Computed values

substitutional Zn on the Hf site in amorphous Hf41Si11N48 (mean across local environments, one per site) was studied in r2SCAN (remark: not checked against measurements; a learned potential made the glass; some hops differ from the host atom's; only 2 sites gave a value; sites were chosen for an easy hop of the host's atom), where its binding energy to a neighbouring Hf vacancy (positive if they attract) equals -0.58 eV and its activation energy of the vacancy hop relative to Hf's own (barrier difference less binding) equals -1.28 eV.